[mBEEF] AgCd3Sc8 (space group #12): density of states within about 0.4 eV of the Fermi level = 1.299 states/eV per atom
[MACE-MPA-0 (machine-learned potential)] CdLaCsCl6 (space group #149): formation energy = -2.03 eV/atom
[r2SCAN meta-GGA] CrCo4 (space group I4/m) (remark: doubtful): density of states within about 0.2 eV of the Fermi level = 1.067 states/eV per atom, spin polarisation near the Fermi level = -59.22 %, largest spin moment on one atom = 1.857 μB
[DFT (PBEsol)] CdNi2 (space group Pnma): bulk modulus = 158 GPa
[DFT (PBEsol)] Ni7CoB4 (space group #35): lowest optical phonon at the zone centre (negative if imaginary) = 126.0 cm⁻¹
[r2SCAN meta-GGA] In3Co2 (space group #164) (remark: doubtful): shear modulus (Hill average) = 54.79 GPa, Young's modulus (Hill average) = 138.1 GPa, elastic constant C11 = 162.2 GPa, elastic constant C12 = 68.32 GPa, elastic constant C13 = 46.79 GPa, elastic constant C33 = 216.5 GPa
[DFT (PBEsol)] CdCu2SiTe4 (space group #40): volume = 27.4 Å³/atom
[r2SCAN meta-GGA] Fe3Ni5 (space group R-3m), at 7.5 GPa: density of states within about 0.2 eV of the Fermi level = 0.780 states/eV per atom, spin polarisation near the Fermi level = -65.02 %, largest spin moment on one atom = 2.866 μB
[rev-vdW-DF2] CoC4N2H4Cl2 (space group #65): theoretical band gap = 0.25 eV
[PET-OMat-S (machine-learned potential)] GaCo3Fe2 (space group #65): formation energy = -0.14 eV/atom
[r2SCAN+rVV10] NaNCO (space group #63): bulk modulus = 33 GPa
[r2SCAN meta-GGA] IrU2C2 (space group #139) (remark: doubtful; without LO-TO splitting): highest zone-center phonon = 634 cm-1
[BEEF-vdW] SnNiRhLaSb (space group #129): density of states within about 0.2 eV of the Fermi level = 0.728 states/eV per atom
[HSE06 hybrid DFT] CuLi3I4 (space group #38): volume = 31.5 Å³/atom
[DFT (PBEsol)] KPH (space group #1), +3% strain applied along the [100] axis: energy relative to the unstrained cell = 0.289 meV/atom, uniaxial stress, positive in tension = 0.369 GPa
[HSE06 hybrid DFT] Zn2Si2P3Sb (space group #5): formation energy = -0.26 eV/atom